DFT results

compound & system & theory & remark & +3/+2 trap level above the valence band edge of 4H-SiC [eV] & +1/0 trap level above the valence band edge of 4H-SiC [eV] & 0/-1 trap level above the valence band edge of 4H-SiC [eV] \\
\hline
C on Si's site with added F near the interface of nitrided SiO2 on the polar faces of 4H-SiC & 0.7 Å into the 4H-SiC from interface 1, the Si face, (0001), of 4H-SiC against nitrided SiO2 & HSE & one site in one model; a metastable level; this method missed its lab check & 1.42 & 1.74 & 1.44 \\